{"formula": "solid Al(C11H22N3Si2)(Me)2 (C11H22N3Si2 has SMILES C[Si](C)(C)[N-]c1cccc(N[Si](C)(C)C)n1)", "case": "molecular crystal, space group P21/c, 4 formula units per primitive cell", "xc": "r2SCAN+rVV10//rev-vdW-DF2", "remark": "the same calculation in rev-vdW-DF2 missed its lab check on differences between like compounds", "electronic energy change on sublimation (no vibrational terms) [kJ/mol]": 119.6, "ΔH_sub(298 K) estimated as ΔE_static − 2RT [kJ/mol]": 114.6}